DFT results

At the HSE06 level, Ca₂Sr₃Ba₃Na₂B₆N₁₂ (P1̄) shows a formation energy per atom of -1.07 eV/atom.

At the r2SCAN+rVV10 level, Mg₄LiSbTe₃(112̄0) surface (R3m) shows a γ_surf of 0.48 J m-2.